formula & space group & method & energy of formation [eV per atom] \\
\hline
AuKBaF6 & No. 5 & r2SCAN+D3(BJ) & -2.54 \\
SnIrRhHf & No. 216 & SevenNet-0 (machine-learned potential) & -0.70 \\
HfTa2V3C3 & P3m1 & PET-OMat-S (machine-learned potential) & -0.51 \\
ZnAgSO4F & No. 15 & r2SCAN+D3(BJ)-ATM & -1.52 \\